According to r²SCAN, tetragonal Ac2MnO2Se2 (P-4m2) has a sizes of spin moments (with spin-orbit coupling, Mn) of 4.23 μB.
According to r²SCAN, trigonal NaMgNiIO6 (P312) has an electron effective mass of 0.58 electron masses.